First-principles data

With r²SCAN, we obtain for P42/nmc-phase HfO₂ whose cation sites are 3.12% Ca and whose O sites are 1.56% vacant, the vacancies compensating the dopant (coherent with the (111) plane of the polar phase at 0% biaxial strain, in its own most stable orientation, one SQS supercell (Hf₃₁CaO₆₃)) (remark: the same calculation in r2SCAN+rVV10 missed its lab check; the tetragonal cell is distorted, and is tetragonal only on average; linear only in small fields) an ε_r^S (static, mean) of 37.2, a static ε_zz at fixed strain, z along the film normal and the fourfold axis at about 55° to z of 34.7, a smallest principal static relative permittivity, strain-clamped of 20.6, a second-largest principal static permittivity at constant strain of 40.4 and a highest principal static relative permittivity at constant strain of 50.5.